| compound | space group | functional | average of the 4 shortest interatomic distances from the Cr site [Å] |
|---|---|---|---|
| MgCrO4 | P21/c, No. 14 | HSE | 1.619 |